Relaxed structures from a DFT study of these cases:
- a 2-atom Re cluster on bare RuAl(110)
- a single Re adatom on bare RuAl(110)
- a 3-atom Re cluster on bare RuAl(110)
- a 4-atom Re cluster on bare RuAl(110)
- a 5-atom Re cluster on bare RuAl(110)
- a 6-atom Re cluster on bare RuAl(110)

They can include metastable forms and reference structures, such as a clean host or a free molecule. Learned potentials proposed many of the starting structures, and made any amorphous part.

A slab (Al32ReRu32), relaxed in PBEsol with the first 32 atoms held:
65
Lattice="11.9071 0 0 -5.9535 8.4196 0 0 0 24.8" pbc="T T F"
Al 1.488 0 2
Al 4.465 0 2
Al 7.442 0 2
Al 10.419 0 2
Ru 0 2.105 2
Ru 2.977 2.105 2
Ru 5.954 2.105 2
Ru 8.93 2.105 2
Al -1.488 4.21 2
Al 1.488 4.21 2
Al 4.465 4.21 2
Al 7.442 4.21 2
Ru -2.977 6.315 2
Ru 0 6.315 2
Ru 2.977 6.315 2
Ru 5.954 6.315 2
Ru 0 0 4.105
Ru 2.977 0 4.105
Ru 5.954 0 4.105
Ru 8.93 0 4.105
Al -1.488 2.105 4.105
Al 1.488 2.105 4.105
Al 4.465 2.105 4.105
Al 7.442 2.105 4.105
Ru -2.977 4.21 4.105
Ru 0 4.21 4.105
Ru 2.977 4.21 4.105
Ru 5.954 4.21 4.105
Al -4.465 6.315 4.105
Al -1.488 6.315 4.105
Al 1.488 6.315 4.105
Al 4.465 6.315 4.105
Al 1.488 0 6.133
Al 4.529 0 6.104
Al 10.355 0 6.104
Al 7.442 0 6.213
Ru 5.958 2.116 6.187
Ru 8.925 2.116 6.187
Al -1.488 4.21 6.187
Al 1.488 4.209 6.169
Al 4.465 4.21 6.187
Al 7.442 4.21 6.169
Ru 0.005 6.304 6.187
Ru 2.972 6.304 6.187
Ru 0.005 2.084 6.253
Ru 2.972 2.084 6.252
Ru -2.982 6.336 6.252
Ru 5.959 6.336 6.252
Ru 3.067 0 8.245
Ru 11.817 0 8.245
Ru 5.88 0 8.269
Ru 9.004 0 8.269
Al 7.442 2.033 8.32
Al -1.496 2.167 8.333
Al 4.473 2.167 8.333
Ru 0.03 4.249 8.26
Ru 2.947 4.249 8.26
Ru 5.983 4.17 8.26
Ru 8.901 4.17 8.26
Al -1.481 6.253 8.333
Al 4.458 6.253 8.333
Al 1.489 6.387 8.32
Al 1.489 2.195 8.397
Al 7.442 6.224 8.397
Re 1.488 0 9.873

A slab (Al32ReRu32, net moment 0.8 μB), relaxed in r2SCAN+rVV10 with the first 32 atoms held:
65
Lattice="11.9071 0 0 -5.9535 8.4196 0 0 0 24.8" pbc="T T F"
Al 1.488 0 2
Al 4.465 0 2
Al 7.442 0 2
Al 10.419 0 2
Ru 0 2.105 2
Ru 2.977 2.105 2
Ru 5.954 2.105 2
Ru 8.93 2.105 2
Al -1.488 4.21 2
Al 1.488 4.21 2
Al 4.465 4.21 2
Al 7.442 4.21 2
Ru -2.977 6.315 2
Ru 0 6.315 2
Ru 2.977 6.315 2
Ru 5.954 6.315 2
Ru 0 0 4.105
Ru 2.977 0 4.105
Ru 5.954 0 4.105
Ru 8.93 0 4.105
Al -1.488 2.105 4.105
Al 1.488 2.105 4.105
Al 4.465 2.105 4.105
Al 7.442 2.105 4.105
Ru -2.977 4.21 4.105
Ru 0 4.21 4.105
Ru 2.977 4.21 4.105
Ru 5.954 4.21 4.105
Al -4.465 6.315 4.105
Al -1.488 6.315 4.105
Al 1.488 6.315 4.105
Al 4.465 6.315 4.105
Al 1.488 0 6.131
Al 4.532 0 6.107
Al 10.352 0 6.107
Al 7.442 0 6.219
Ru 5.957 2.116 6.189
Ru 8.927 2.116 6.189
Al -1.488 4.21 6.194
Al 1.488 4.213 6.176
Al 4.465 4.21 6.194
Al 7.442 4.207 6.177
Ru 0.003 6.304 6.189
Ru 2.974 6.304 6.189
Ru 0.008 2.086 6.254
Ru 2.969 2.087 6.254
Ru -2.984 6.333 6.254
Ru 5.961 6.333 6.254
Ru 3.06 0 8.266
Ru 5.884 0 8.301
Ru 9 0 8.301
Ru 11.824 0 8.265
Al 7.442 2.032 8.298
Al -1.497 2.163 8.313
Al 4.474 2.163 8.312
Ru 0.027 4.25 8.29
Ru 2.95 4.249 8.29
Ru 5.981 4.17 8.29
Ru 8.903 4.17 8.29
Al -1.48 6.257 8.313
Al 4.456 6.257 8.313
Al 1.488 6.387 8.298
Al 1.488 2.19 8.382
Al 7.442 6.23 8.382
Re 1.488 0 9.896

A slab (Al32ReRu32), relaxed in RPBE with the first 32 atoms held:
65
Lattice="11.9071 0 0 -5.9535 8.4196 0 0 0 24.8" pbc="T T F"
Al 1.488 0 2
Al 4.465 0 2
Al 7.442 0 2
Al 10.419 0 2
Ru 0 2.105 2
Ru 2.977 2.105 2
Ru 5.954 2.105 2
Ru 8.93 2.105 2
Al -1.488 4.21 2
Al 1.488 4.21 2
Al 4.465 4.21 2
Al 7.442 4.21 2
Ru -2.977 6.315 2
Ru 0 6.315 2
Ru 2.977 6.315 2
Ru 5.954 6.315 2
Ru 0 0 4.105
Ru 2.977 0 4.105
Ru 5.954 0 4.105
Ru 8.93 0 4.105
Al -1.488 2.105 4.105
Al 1.488 2.105 4.105
Al 4.465 2.105 4.105
Al 7.442 2.105 4.105
Ru -2.977 4.21 4.105
Ru 0 4.21 4.105
Ru 2.977 4.21 4.105
Ru 5.954 4.21 4.105
Al -4.465 6.315 4.105
Al -1.488 6.315 4.105
Al 1.488 6.315 4.105
Al 4.465 6.315 4.105
Al 1.488 0 6.192
Al 4.519 0 6.168
Al 10.365 0 6.168
Ru 5.957 2.114 6.236
Ru 8.927 2.114 6.236
Al -1.488 4.21 6.241
Al 1.488 4.212 6.232
Al 4.465 4.21 6.241
Al 7.442 4.207 6.232
Ru 0.003 6.306 6.236
Ru 2.974 6.306 6.236
Al 7.442 0 6.267
Ru 0.009 2.088 6.301
Ru 2.968 2.088 6.301
Ru -2.986 6.331 6.301
Ru 5.962 6.331 6.301
Ru 3.045 0 8.382
Ru 5.903 0 8.387
Ru 8.981 0 8.387
Ru 11.84 0 8.382
Al -1.494 2.147 8.428
Al 4.471 2.147 8.428
Al 7.442 2.051 8.415
Ru 0.016 4.245 8.379
Ru 2.961 4.245 8.379
Ru 5.969 4.175 8.379
Ru 8.915 4.175 8.379
Al -1.483 6.273 8.428
Al 4.46 6.273 8.428
Al 1.488 6.369 8.416
Al 1.488 2.189 8.513
Al 7.442 6.231 8.513
Re 1.488 0.001 10.07

A slab (Al32Re2Ru32), relaxed in PBEsol with the first 32 atoms held:
66
Lattice="11.9071 0 0 -5.9535 8.4196 0 0 0 24.8" pbc="T T F"
Al 1.488 0 2
Al 4.465 0 2
Al 7.442 0 2
Al 10.419 0 2
Ru 0 2.105 2
Ru 2.977 2.105 2
Ru 5.954 2.105 2
Ru 8.93 2.105 2
Al -1.488 4.21 2
Al 1.488 4.21 2
Al 4.465 4.21 2
Al 7.442 4.21 2
Ru -2.977 6.315 2
Ru 0 6.315 2
Ru 2.977 6.315 2
Ru 5.954 6.315 2
Ru 0 0 4.105
Ru 2.977 0 4.105
Ru 5.954 0 4.105
Ru 8.93 0 4.105
Al -1.488 2.105 4.105
Al 1.488 2.105 4.105
Al 4.465 2.105 4.105
Al 7.442 2.105 4.105
Ru -2.977 4.21 4.105
Ru 0 4.21 4.105
Ru 2.977 4.21 4.105
Ru 5.954 4.21 4.105
Al -4.465 6.315 4.105
Al -1.488 6.315 4.105
Al 1.488 6.315 4.105
Al 4.465 6.315 4.105
Al 1.488 0.015 6.211
Ru -0.004 2.105 6.186
Ru 2.981 2.105 6.185
Ru 5.9 2.105 6.154
Ru 8.984 2.106 6.154
Al -1.47 4.233 6.178
Al 1.488 4.195 6.211
Al 4.447 4.232 6.178
Al 7.442 4.222 6.177
Ru -2.995 6.311 6.225
Ru 0.019 6.318 6.225
Ru 2.959 6.318 6.224
Ru 5.972 6.312 6.224
Al -1.507 8.397 6.179
Al 1.489 8.408 6.177
Al 4.483 8.397 6.178
Al 7.442 2.105 7.931
Ru 3.008 0.024 8.277
Ru 11.875 0.025 8.276
Al 1.488 2.105 8.3
Al 4.497 2.104 8.334
Al 10.387 2.106 8.334
Ru -0.031 4.185 8.277
Ru 3.009 4.184 8.276
Al -1.488 6.315 8.338
Al 4.465 6.315 8.338
Ru -2.981 4.216 8.378
Ru 5.958 4.214 8.379
Al 1.49 6.261 8.368
Al -4.466 6.368 8.368
Ru 0.005 8.414 8.378
Ru 2.973 8.415 8.379
Re 7.441 0.874 10.04
Re 7.443 3.335 10.039

A slab (Al32Re2Ru32, net moment 2.7 μB), relaxed in PBEsol with the first 32 atoms held:
66
Lattice="11.9071 0 0 -5.9535 8.4196 0 0 0 24.8" pbc="T T F"
Al 1.488 0 2
Al 4.465 0 2
Al 7.442 0 2
Al 10.419 0 2
Ru 0 2.105 2
Ru 2.977 2.105 2
Ru 5.954 2.105 2
Ru 8.93 2.105 2
Al -1.488 4.21 2
Al 1.488 4.21 2
Al 4.465 4.21 2
Al 7.442 4.21 2
Ru -2.977 6.315 2
Ru 0 6.315 2
Ru 2.977 6.315 2
Ru 5.954 6.315 2
Ru 0 0 4.105
Ru 2.977 0 4.105
Ru 5.954 0 4.105
Ru 8.93 0 4.105
Al -1.488 2.105 4.105
Al 1.488 2.105 4.105
Al 4.465 2.105 4.105
Al 7.442 2.105 4.105
Ru -2.977 4.21 4.105
Ru 0 4.21 4.105
Ru 2.977 4.21 4.105
Ru 5.954 4.21 4.105
Al -4.465 6.315 4.105
Al -1.488 6.315 4.105
Al 1.488 6.315 4.105
Al 4.465 6.315 4.105
Al -1.545 4.21 6.111
Al 4.521 4.21 6.112
Al 1.488 0.005 6.168
Al 4.465 0 6.187
Al 10.419 0 6.188
Ru 0.001 2.122 6.238
Ru 2.975 2.122 6.238
Ru 5.962 2.095 6.182
Ru 8.922 2.095 6.183
Al 1.489 4.21 6.185
Al 7.442 4.21 6.205
Ru -2.985 6.325 6.183
Ru 0.001 6.298 6.239
Ru 2.975 6.298 6.238
Ru 5.962 6.325 6.183
Al 1.489 8.415 6.168
Ru -0.148 4.209 8.245
Ru 3.125 4.21 8.244
Ru 5.985 0.028 8.258
Ru 8.899 0.028 8.258
Al 4.49 2.041 8.322
Al 10.395 2.04 8.322
Al 7.442 2.159 8.308
Ru -2.934 4.209 8.271
Ru 5.911 4.21 8.271
Al 7.442 6.26 8.308
Al -1.513 6.378 8.322
Al 4.489 6.38 8.322
Ru -5.921 8.392 8.258
Ru -3.008 8.392 8.258
Al 1.489 2.062 8.358
Al 1.489 6.358 8.358
Re 1.488 4.212 9.957
Re 1.467 4.232 12.192

A slab (Al32Re2Ru32, net moment 4 μB), relaxed in r2SCAN+rVV10 with the first 32 atoms held:
66
Lattice="11.9071 0 0 -5.9535 8.4196 0 0 0 24.8" pbc="T T F"
Al 1.488 0 2
Al 4.465 0 2
Al 7.442 0 2
Al 10.419 0 2
Ru 0 2.105 2
Ru 2.977 2.105 2
Ru 5.954 2.105 2
Ru 8.93 2.105 2
Al -1.488 4.21 2
Al 1.488 4.21 2
Al 4.465 4.21 2
Al 7.442 4.21 2
Ru -2.977 6.315 2
Ru 0 6.315 2
Ru 2.977 6.315 2
Ru 5.954 6.315 2
Ru 0 0 4.105
Ru 2.977 0 4.105
Ru 5.954 0 4.105
Ru 8.93 0 4.105
Al -1.488 2.105 4.105
Al 1.488 2.105 4.105
Al 4.465 2.105 4.105
Al 7.442 2.105 4.105
Ru -2.977 4.21 4.105
Ru 0 4.21 4.105
Ru 2.977 4.21 4.105
Ru 5.954 4.21 4.105
Al -4.465 6.315 4.105
Al -1.488 6.315 4.105
Al 1.488 6.315 4.105
Al 4.465 6.315 4.105
Al 1.488 0.013 6.221
Ru -0.002 2.105 6.191
Ru 2.979 2.105 6.191
Ru 5.906 2.105 6.168
Ru 8.978 2.105 6.168
Al -1.461 4.231 6.178
Al 1.488 4.197 6.221
Al 4.438 4.231 6.178
Al 7.442 4.219 6.18
Ru -2.994 6.308 6.225
Ru 0.018 6.322 6.225
Ru 2.959 6.322 6.225
Ru 5.971 6.308 6.225
Al -1.516 8.399 6.178
Al 1.488 8.411 6.18
Al 4.492 8.399 6.178
Al 7.442 2.105 7.957
Ru 3.009 0.025 8.305
Ru 11.875 0.025 8.305
Al 1.488 2.105 8.29
Al 4.494 2.105 8.314
Al 10.39 2.105 8.314
Ru -0.032 4.184 8.305
Ru 3.009 4.184 8.304
Al -1.488 6.315 8.32
Al 4.465 6.315 8.319
Ru -2.979 4.221 8.393
Ru 5.955 4.221 8.394
Al 1.489 6.26 8.352
Al -4.465 6.37 8.351
Ru 0.002 8.408 8.393
Ru 2.975 8.408 8.394
Re 7.442 0.84 10.046
Re 7.442 3.37 10.046

A slab (Al32Re2Ru32), relaxed in RPBE with the first 32 atoms held:
66
Lattice="11.9071 0 0 -5.9535 8.4196 0 0 0 24.8" pbc="T T F"
Al 1.488 0 2
Al 4.465 0 2
Al 7.442 0 2
Al 10.419 0 2
Ru 0 2.105 2
Ru 2.977 2.105 2
Ru 5.954 2.105 2
Ru 8.93 2.105 2
Al -1.488 4.21 2
Al 1.488 4.21 2
Al 4.465 4.21 2
Al 7.442 4.21 2
Ru -2.977 6.315 2
Ru 0 6.315 2
Ru 2.977 6.315 2
Ru 5.954 6.315 2
Ru 0 0 4.105
Ru 2.977 0 4.105
Ru 5.954 0 4.105
Ru 8.93 0 4.105
Al -1.488 2.105 4.105
Al 1.488 2.105 4.105
Al 4.465 2.105 4.105
Al 7.442 2.105 4.105
Ru -2.977 4.21 4.105
Ru 0 4.21 4.105
Ru 2.977 4.21 4.105
Ru 5.954 4.21 4.105
Al -4.465 6.315 4.105
Al -1.488 6.315 4.105
Al 1.488 6.315 4.105
Al 4.465 6.315 4.105
Ru -0.004 2.105 6.234
Ru 2.98 2.105 6.234
Ru 5.909 2.105 6.216
Ru 8.975 2.105 6.217
Al -1.468 4.231 6.236
Al 4.445 4.231 6.236
Al 7.442 4.214 6.238
Al -1.509 8.398 6.236
Al 1.489 8.416 6.238
Al 4.486 8.398 6.236
Al 1.488 0.012 6.27
Al 1.488 4.198 6.27
Ru -2.995 6.305 6.274
Ru 0.018 6.324 6.274
Ru 2.959 6.324 6.274
Ru 5.972 6.305 6.274
Al 7.442 2.105 8.06
Ru 3.005 0.019 8.395
Ru 11.879 0.019 8.395
Al 1.488 2.105 8.396
Al 4.484 2.105 8.427
Al 10.4 2.105 8.427
Ru -0.028 4.19 8.395
Ru 3.005 4.19 8.395
Al -1.488 6.314 8.432
Al 4.465 6.315 8.431
Ru -2.977 4.213 8.513
Ru 5.954 4.213 8.514
Al 1.489 6.272 8.465
Al -4.465 6.357 8.465
Ru 0.001 8.416 8.514
Ru 2.976 8.417 8.514
Re 7.442 0.869 10.221
Re 7.443 3.341 10.22

A slab (Al32Re2Ru32, net moment 1.3 μB), relaxed in r2SCAN+rVV10 with the first 32 atoms held:
66
Lattice="11.9071 0 0 -5.9535 8.4196 0 0 0 24.8" pbc="T T F"
Al 1.488 0 2
Al 4.465 0 2
Al 7.442 0 2
Al 10.419 0 2
Ru 0 2.105 2
Ru 2.977 2.105 2
Ru 5.954 2.105 2
Ru 8.93 2.105 2
Al -1.488 4.21 2
Al 1.488 4.21 2
Al 4.465 4.21 2
Al 7.442 4.21 2
Ru -2.977 6.315 2
Ru 0 6.315 2
Ru 2.977 6.315 2
Ru 5.954 6.315 2
Ru 0 0 4.105
Ru 2.977 0 4.105
Ru 5.954 0 4.105
Ru 8.93 0 4.105
Al -1.488 2.105 4.105
Al 1.488 2.105 4.105
Al 4.465 2.105 4.105
Al 7.442 2.105 4.105
Ru -2.977 4.21 4.105
Ru 0 4.21 4.105
Ru 2.977 4.21 4.105
Ru 5.954 4.21 4.105
Al -4.465 6.315 4.105
Al -1.488 6.315 4.105
Al 1.488 6.315 4.105
Al 4.465 6.315 4.105
Al -1.549 4.21 6.111
Al 4.526 4.21 6.111
Al 1.488 0.002 6.177
Al 4.465 0 6.195
Al 10.419 0 6.195
Ru 0.002 2.121 6.242
Ru 2.974 2.121 6.242
Ru 5.96 2.095 6.186
Ru 8.924 2.095 6.187
Al 1.489 4.21 6.181
Al 7.442 4.21 6.213
Ru -2.983 6.325 6.187
Ru 0.003 6.299 6.242
Ru 2.974 6.299 6.242
Ru 5.96 6.325 6.187
Al 1.489 8.418 6.177
Ru 5.985 0.029 8.29
Ru 8.899 0.029 8.29
Al 4.491 2.039 8.304
Al 10.394 2.038 8.304
Al 1.489 2.064 8.346
Al 7.442 2.163 8.289
Ru -2.932 4.21 8.299
Ru -0.149 4.21 8.261
Ru 3.126 4.21 8.26
Ru 5.91 4.21 8.299
Al 7.442 6.257 8.289
Al -1.514 6.381 8.304
Al 1.489 6.356 8.346
Al 4.491 6.381 8.304
Ru -5.922 8.39 8.29
Ru -3.008 8.39 8.29
Re 1.488 4.212 9.949
Re 1.466 4.233 12.219

A slab (Al32Re2Ru32, net moment 2.7 μB), relaxed in RPBE with the first 32 atoms held:
66
Lattice="11.9071 0 0 -5.9535 8.4196 0 0 0 24.8" pbc="T T F"
Al 1.488 0 2
Al 4.465 0 2
Al 7.442 0 2
Al 10.419 0 2
Ru 0 2.105 2
Ru 2.977 2.105 2
Ru 5.954 2.105 2
Ru 8.93 2.105 2
Al -1.488 4.21 2
Al 1.488 4.21 2
Al 4.465 4.21 2
Al 7.442 4.21 2
Ru -2.977 6.315 2
Ru 0 6.315 2
Ru 2.977 6.315 2
Ru 5.954 6.315 2
Ru 0 0 4.105
Ru 2.977 0 4.105
Ru 5.954 0 4.105
Ru 8.93 0 4.105
Al -1.488 2.105 4.105
Al 1.488 2.105 4.105
Al 4.465 2.105 4.105
Al 7.442 2.105 4.105
Ru -2.977 4.21 4.105
Ru 0 4.21 4.105
Ru 2.977 4.21 4.105
Ru 5.954 4.21 4.105
Al -4.465 6.315 4.105
Al -1.488 6.315 4.105
Al 1.488 6.315 4.105
Al 4.465 6.315 4.105
Al 1.488 0.005 6.228
Al 4.465 0 6.245
Al 10.419 0 6.245
Ru 5.96 2.096 6.235
Ru 8.924 2.096 6.235
Al -1.54 4.21 6.169
Al 1.489 4.21 6.241
Al 4.516 4.21 6.169
Ru -2.983 6.324 6.235
Ru 5.96 6.324 6.235
Al 1.489 8.415 6.228
Ru 0.003 2.121 6.29
Ru 2.974 2.121 6.29
Al 7.442 4.21 6.262
Ru 0.003 6.299 6.29
Ru 2.974 6.299 6.29
Ru 5.984 0.025 8.38
Ru 8.9 0.025 8.38
Al 4.489 2.043 8.421
Al 10.396 2.043 8.421
Al 7.442 2.155 8.406
Ru -2.939 4.21 8.391
Ru -0.138 4.21 8.379
Ru 3.115 4.21 8.379
Ru 5.916 4.21 8.391
Al 7.442 6.264 8.406
Al -1.512 6.377 8.421
Al 4.488 6.377 8.421
Ru -5.923 8.395 8.38
Ru -3.007 8.395 8.38
Al 1.489 2.072 8.466
Al 1.489 6.347 8.467
Re 1.488 4.212 10.144
Re 1.469 4.232 12.421

A slab (Al32Re3Ru32, net moment 0.5 μB), relaxed in PBEsol with the first 32 atoms held:
67
Lattice="11.9071 0 0 -5.9535 8.4196 0 0 0 24.8" pbc="T T F"
Al 1.488 0 2
Al 4.465 0 2
Al 7.442 0 2
Al 10.419 0 2
Ru 0 2.105 2
Ru 2.977 2.105 2
Ru 5.954 2.105 2
Ru 8.93 2.105 2
Al -1.488 4.21 2
Al 1.488 4.21 2
Al 4.465 4.21 2
Al 7.442 4.21 2
Ru -2.977 6.315 2
Ru 0 6.315 2
Ru 2.977 6.315 2
Ru 5.954 6.315 2
Ru 0 0 4.105
Ru 2.977 0 4.105
Ru 5.954 0 4.105
Ru 8.93 0 4.105
Al -1.488 2.105 4.105
Al 1.488 2.105 4.105
Al 4.465 2.105 4.105
Al 7.442 2.105 4.105
Ru -2.977 4.21 4.105
Ru 0 4.21 4.105
Ru 2.977 4.21 4.105
Ru 5.954 4.21 4.105
Al -4.465 6.315 4.105
Al -1.488 6.315 4.105
Al 1.488 6.315 4.105
Al 4.465 6.315 4.105
Al 4.497 0 6.161
Al 7.445 0.001 6.203
Ru -0.019 2.105 6.193
Ru 2.975 2.106 6.233
Ru 5.972 2.105 6.169
Ru 8.931 2.105 6.174
Al -1.518 4.224 6.154
Al 1.488 4.215 6.173
Al 4.497 4.21 6.159
Al 7.445 4.208 6.204
Ru -2.982 6.335 6.223
Ru 0.011 6.311 6.217
Ru 2.971 6.294 6.223
Ru 5.965 6.318 6.218
Al -4.465 8.415 6.173
Al 4.436 8.406 6.154
Al 1.378 2.103 8.207
Al 4.514 2.103 8.24
Ru 5.933 0.017 8.281
Ru 8.959 0.032 8.264
Al -1.487 2.103 8.314
Al 7.446 2.107 8.308
Ru -2.945 4.178 8.265
Ru -0.035 4.239 8.312
Ru 5.929 4.193 8.28
Al 7.447 6.223 8.347
Al -1.486 6.319 8.322
Al 4.466 6.314 8.322
Al 1.493 6.404 8.346
Ru 5.918 8.389 8.312
Ru 2.992 4.255 8.366
Ru -2.965 8.374 8.367
Re 1.466 0.199 10.13
Re 1.471 4.003 10.127
Re 2.829 2.099 10.298

A slab (Al32Re3Ru32, net moment 1.1 μB), relaxed in PBEsol with the first 32 atoms held:
67
Lattice="11.9071 0 0 -5.9535 8.4196 0 0 0 24.8" pbc="T T F"
Al 1.488 0 2
Al 4.465 0 2
Al 7.442 0 2
Al 10.419 0 2
Ru 0 2.105 2
Ru 2.977 2.105 2
Ru 5.954 2.105 2
Ru 8.93 2.105 2
Al -1.488 4.21 2
Al 1.488 4.21 2
Al 4.465 4.21 2
Al 7.442 4.21 2
Ru -2.977 6.315 2
Ru 0 6.315 2
Ru 2.977 6.315 2
Ru 5.954 6.315 2
Ru 0 0 4.105
Ru 2.977 0 4.105
Ru 5.954 0 4.105
Ru 8.93 0 4.105
Al -1.488 2.105 4.105
Al 1.488 2.105 4.105
Al 4.465 2.105 4.105
Al 7.442 2.105 4.105
Ru -2.977 4.21 4.105
Ru 0 4.21 4.105
Ru 2.977 4.21 4.105
Ru 5.954 4.21 4.105
Al -4.465 6.315 4.105
Al -1.488 6.315 4.105
Al 1.488 6.315 4.105
Al 4.465 6.315 4.105
Ru -2.941 6.315 6.143
Al 1.503 0.004 6.199
Al 4.475 0.005 6.207
Al 7.416 0.022 6.165
Al 10.421 0.013 6.191
Ru -0.002 2.083 6.219
Ru 2.984 2.094 6.223
Ru 5.952 2.127 6.219
Ru 8.938 2.116 6.224
Al -1.479 4.205 6.206
Al 1.463 4.188 6.167
Al 4.468 4.197 6.191
Al 7.457 4.206 6.2
Ru 0 6.315 6.186
Ru 2.922 6.315 6.158
Ru 5.973 6.315 6.165
Al 4.401 6.315 7.999
Al -4.349 6.314 8.152
Ru 8.883 0.068 8.328
Al 1.446 2.052 8.338
Al 7.401 2.161 8.338
Ru 2.933 4.14 8.329
Ru -2.965 4.213 8.294
Ru 0.027 4.224 8.271
Al -1.472 6.317 8.303
Al 1.516 6.312 8.348
Ru -2.968 8.417 8.294
Ru 0.032 8.406 8.271
Al -1.457 2.114 8.355
Al 4.497 2.093 8.355
Ru 5.948 4.288 8.438
Ru 5.949 8.342 8.439
Re 4.281 5.019 10.125
Re 4.279 7.611 10.125
Re 6.247 6.317 10.335

A slab (Al32Re3Ru32, net moment 1.1 μB), relaxed in PBEsol with the first 32 atoms held:
67
Lattice="11.9071 0 0 -5.9535 8.4196 0 0 0 24.8" pbc="T T F"
Al 1.488 0 2
Al 4.465 0 2
Al 7.442 0 2
Al 10.419 0 2
Ru 0 2.105 2
Ru 2.977 2.105 2
Ru 5.954 2.105 2
Ru 8.93 2.105 2
Al -1.488 4.21 2
Al 1.488 4.21 2
Al 4.465 4.21 2
Al 7.442 4.21 2
Ru -2.977 6.315 2
Ru 0 6.315 2
Ru 2.977 6.315 2
Ru 5.954 6.315 2
Ru 0 0 4.105
Ru 2.977 0 4.105
Ru 5.954 0 4.105
Ru 8.93 0 4.105
Al -1.488 2.105 4.105
Al 1.488 2.105 4.105
Al 4.465 2.105 4.105
Al 7.442 2.105 4.105
Ru -2.977 4.21 4.105
Ru 0 4.21 4.105
Ru 2.977 4.21 4.105
Ru 5.954 4.21 4.105
Al -4.465 6.315 4.105
Al -1.488 6.315 4.105
Al 1.488 6.315 4.105
Al 4.465 6.315 4.105
Ru 0.035 6.315 6.144
Al 1.491 0.014 6.192
Al 4.48 0.003 6.2
Al 7.451 0.006 6.206
Al 10.393 0.022 6.166
Ru 0.007 2.116 6.223
Ru 2.975 2.083 6.22
Ru 5.961 2.094 6.223
Ru 8.929 2.127 6.22
Al -1.474 4.206 6.199
Al 1.498 4.204 6.207
Al 4.44 4.188 6.165
Al 7.444 4.196 6.192
Ru -2.958 6.315 6.165
Ru 2.976 6.315 6.188
Ru 5.898 6.315 6.157
Al 7.376 6.315 7.998
Al -1.372 6.315 8.152
Ru -0.044 0.07 8.329
Al 4.425 2.05 8.338
Al 10.377 2.157 8.338
Ru 5.908 4.142 8.329
Ru 0.009 4.212 8.294
Ru 3.008 4.223 8.271
Al 1.503 6.313 8.304
Al 4.494 6.316 8.349
Ru 0.011 8.417 8.294
Ru 3.004 8.406 8.271
Al 1.521 2.115 8.355
Al 7.473 2.097 8.354
Ru -2.981 4.288 8.437
Ru -2.981 8.341 8.437
Re 7.26 5.02 10.123
Re -4.647 7.608 10.123
Re -2.679 6.315 10.337

A slab (Al32Re3Ru32, net moment 0.8 μB), relaxed in PBEsol with the first 32 atoms held:
67
Lattice="11.9071 0 0 -5.9535 8.4196 0 0 0 24.8" pbc="T T F"
Al 1.488 0 2
Al 4.465 0 2
Al 7.442 0 2
Al 10.419 0 2
Ru 0 2.105 2
Ru 2.977 2.105 2
Ru 5.954 2.105 2
Ru 8.93 2.105 2
Al -1.488 4.21 2
Al 1.488 4.21 2
Al 4.465 4.21 2
Al 7.442 4.21 2
Ru -2.977 6.315 2
Ru 0 6.315 2
Ru 2.977 6.315 2
Ru 5.954 6.315 2
Ru 0 0 4.105
Ru 2.977 0 4.105
Ru 5.954 0 4.105
Ru 8.93 0 4.105
Al -1.488 2.105 4.105
Al 1.488 2.105 4.105
Al 4.465 2.105 4.105
Al 7.442 2.105 4.105
Ru -2.977 4.21 4.105
Ru 0 4.21 4.105
Ru 2.977 4.21 4.105
Ru 5.954 4.21 4.105
Al -4.465 6.315 4.105
Al -1.488 6.315 4.105
Al 1.488 6.315 4.105
Al 4.465 6.315 4.105
Al 1.488 0.003 6.189
Ru 0.008 2.105 6.191
Ru 2.969 2.105 6.191
Ru 5.903 2.105 6.184
Ru 8.981 2.105 6.183
Al -1.459 4.227 6.162
Al 1.489 4.207 6.19
Al 4.436 4.227 6.161
Al 7.442 4.212 6.185
Ru -2.992 6.311 6.223
Ru 0.015 6.319 6.223
Ru 2.962 6.319 6.222
Ru 5.968 6.31 6.222
Al -1.518 8.403 6.162
Al 1.489 8.417 6.185
Al 4.495 8.402 6.162
Al 7.442 2.105 8.006
Ru 0.005 0.015 8.269
Ru 2.971 0.014 8.269
Al -1.476 2.107 8.348
Al 1.489 2.106 8.319
Al 4.453 2.103 8.349
Ru -2.923 4.217 8.329
Ru 0.006 4.196 8.27
Ru 2.973 4.195 8.269
Ru 5.898 4.216 8.33
Al -1.488 6.315 8.347
Al 4.466 6.316 8.346
Ru -0.054 8.412 8.329
Ru 3.032 8.414 8.329
Al -4.466 6.317 8.38
Al 1.49 6.312 8.381
Re 7.441 0.701 10.044
Re 7.44 3.51 10.044
Re 7.417 2.105 11.867
